{"formula": "HgMg2Te3", "sg": "No. 44", "xc": "PET-OMAD-S (machine-learned potential)", "average volume per atom [A^3/atom]": 33.7}
{"formula": "YPt2Si", "sg": "No. 194", "xc": "rMS-RPBEl", "average volume per atom [A^3/atom]": 18.1}